First-principles data

## VReSe3Te [Pm]
rev-vdW-DF2 results
electronic density of states near the Fermi level (within about 0.2 eV): 0.432 states/eV per atom

## Sn2Si4GeC [Pm]
vdW-DF3-opt1 results
electronic density of states near the Fermi level (within about 0.2 eV): 0.112 states/eV per atom

## Fe3Ni5 [R-3m], at 2.5 gigapascals
PBEsol results
electronic density of states near the Fermi level (within about 0.2 eV): 0.890 states/eV per atom
degree of spin polarisation around EF: -44.79 %
maximum site-projected spin moment: 2.453 μB

## NpPd5Al2 [I4/mmm]
MVS results
remark: not the ground state
electronic density of states near the Fermi level (within about 0.2 eV): 0.519 states/eV per atom
degree of spin polarisation around EF: 58.58 %
maximum site-projected spin moment: 3.494 μB

## Ta3W3Mo2 [Immm], [001] axis strained uniaxially by -2.4%
r2SCAN results
electronic density of states near the Fermi level (within about 0.2 eV): 0.468 states/eV per atom
ΔE vs. the undeformed cell: 8.853 meV per atom
σ_uniaxial (tensile > 0): -6.989 GPa

## YPdAl5 [P4/mmm], +1% strain along [100], no Poisson relaxation
PBEsol results
electronic density of states near the Fermi level (within about 0.2 eV): 0.314 states/eV per atom
ΔE vs. the undeformed cell: 1.039 meV per atom
σ_uniaxial (tensile > 0): 1.862 GPa

## MnRh2Pd6 [C2/m]
PBEsol results
remark: not the ground state
electronic density of states near the Fermi level (within about 0.2 eV): 1.520 states/eV per atom
degree of spin polarisation around EF: 21.31 %
maximum site-projected spin moment: 3.582 μB

## Ag9Cu [P4/m], under biaxial strain of -3% in the (100) plane
r2SCAN results
electronic density of states near the Fermi level (within about 0.2 eV): 0.261 states/eV per atom
ΔE vs. the undeformed cell: 11.50 meV per atom
⟨σ∥⟩ (tension positive): -3.894 GPa

## Ta9Ir [C2/m], +1% uniaxial strain along [010]
N12 results
electronic density of states near the Fermi level (within about 0.2 eV): 0.910 states/eV per atom

## Fe3CoAl4 [P4/mmm], at 8 gigapascals
rMS-RPBEl results
electronic density of states near the Fermi level (within about 0.2 eV): 0.788 states/eV per atom
degree of spin polarisation around EF: -67.30 %
maximum site-projected spin moment: 0.772 μB

## Sc2TaFe2 [Cmmm]
r2SCAN results
electronic density of states near the Fermi level (within about 0.2 eV): 0.519 states/eV per atom

## Zr2Nb2Ge3 [C2/m]
r²SCAN+rVV10 results
electronic density of states near the Fermi level (within about 0.2 eV): 0.400 states/eV per atom

## 1T-PdSe2, under +1.2% shear between [0001] and [1-100]
r²SCAN+SOC results
electronic density of states near the Fermi level (within about 0.2 eV): 0.376 states/eV per atom
avg. Fermi velocity vF: 4.931 10⁵ m/s
ΔE vs. the undeformed cell: 0.149 meV per atom
σ_shear: 0.190 GPa

## rutile WO2, under biaxial strain of +0.5% in the (100) plane
PBEsol results
electronic density of states near the Fermi level (within about 0.2 eV): 0.299 states/eV per atom
ΔE vs. the undeformed cell: 0.567 meV per atom
⟨σ∥⟩ (tension positive): 1.860 GPa

## Fe7Al [I4/mmm], under biaxial strain of +3.6% in the (001) plane
r2SCAN results
electronic density of states near the Fermi level (within about 0.2 eV): 0.644 states/eV per atom
degree of spin polarisation around EF: -47.52 %
maximum site-projected spin moment: 2.750 μB
orbital moment of the most magnetic element: 0.044 μB
ΔE vs. the undeformed cell: 20.75 meV per atom
⟨σ∥⟩ (tension positive): 7.082 GPa

## Pt2ZnGe2 [P-3m1], at 8 gigapascals
r²SCAN+SOC results
electronic density of states near the Fermi level (within about 0.2 eV): 0.363 states/eV per atom

## Au4Ga [I-42m]
v2-sregTM results
electronic density of states near the Fermi level (within about 0.2 eV): 0.375 states/eV per atom

## Au3POSe3 [Cm]
PBEsol results
electronic density of states near the Fermi level (within about 0.2 eV): 0.137 states/eV per atom

## RuAl3Co2 [P3m1]
rSCAN results
electronic density of states near the Fermi level (within about 0.2 eV): 0.744 states/eV per atom
degree of spin polarisation around EF: -20.14 %
maximum site-projected spin moment: 2.215 μB

## HfZr2STe5 [Cm], under biaxial strain of -0.5% in the (001) plane
vdW-DF3-opt1 results
electronic density of states near the Fermi level (within about 0.2 eV): 0.237 states/eV per atom

## Fe5Al2C3 [R-3m]
PBEsol results
electronic density of states near the Fermi level (within about 0.2 eV): 0.750 states/eV per atom
degree of spin polarisation around EF: -19.56 %
maximum site-projected spin moment: 1.463 μB

## ZrNbSi2Bi2 [P4mm], [001] axis strained uniaxially by -1.2%
vdW-DF-cx results
remark: doubtful
electronic density of states near the Fermi level (within about 0.2 eV): 0.320 states/eV per atom

## cubic TiH2, [110] axis strained uniaxially by +2%
LDA results
electronic density of states near the Fermi level (within about 0.2 eV): 0.398 states/eV per atom
ΔE vs. the undeformed cell: -2.407 meV per atom
σ_uniaxial (tensile > 0): -0.936 GPa

## MoCoSi [P4/nmm]
LDA results
electronic density of states near the Fermi level (within about 0.2 eV): 0.644 states/eV per atom